First-principles data

Ge (space group P-3m1), P substituting for Ge, 1 in 36 by PBEsol -> energy of substitution 0.33 eV
SrAlSi (space group P-6m2, hexagonal), In dopant on an Al site (InAl), substitution level 1/8 by r2SCAN -> energy of substitution 0.17 eV
Cu3Se2 (space group Cm, monoclinic), Cl dopant on a Se site (ClSe), substitution level 1/12 by SCAN (remark: doubtful: it includes the strain energy of another functional's geometry) -> energy of substitution -0.29 eV
Ga4P3As (space group Amm2, orthorhombic), Zn dopant on a Ga site (ZnGa) (next to 2 As and 2 P), substitution level 1/16 by PET-MAD-S 1.6+D3(BJ) (machine-learned potential) -> energy of substitution 0.56 eV
TaWS2Se2 (space group P3m1, trigonal), As dopant on a S site (AsS) (next to 3 Ta), substitution level 1/8 by LDA (remark: doubtful: it includes the strain energy of another functional's geometry) -> energy of substitution 2.36 eV
HfTi3N4 (space group R-3m, rhombohedral), C dopant on a N site (CN) (next to 3 Hf and 3 Ti), substitution level 1/16 by r2SCAN -> energy of substitution 1.54 eV
GeSe, Sb substituting for Ge in a sheet, 1 in 16 by MACE-MPA-0 (machine-learned potential) (remark: doubtful: it relaxed to a cell whose proportions differ from the given one's by over 8%) -> energy of substitution 0.33 eV
PdGa5 (space group I4/mcm), In substituting for Pd, 1 in 4 by PW91 (remark: doubtful: it includes the strain energy of another functional's geometry) -> energy of substitution 2.54 eV
SnSi2Ge3 (space group I-4m2), In substituting for Sn, 1 in 5 by PBE -> energy of substitution 0.41 eV
HfZrN2 (space group P-6m2), Sc substituting for Zr, 1 in 9 by PBEsol -> energy of substitution -0.11 eV
HfZr3N4 (space group Pm-3m, cubic), C dopant on a N site (CN) (next to 6 Zr), substitution level 1/32 by LAK (remark: doubtful: it includes the strain energy of another functional's geometry) -> energy of substitution 1.40 eV
Mo4S3Se4Te (space group Pm, monoclinic), P dopant on a Se site (PSe) (site 4 of 4), substitution level 1/8 by PBE+D3(BJ) -> energy of substitution 1.16 eV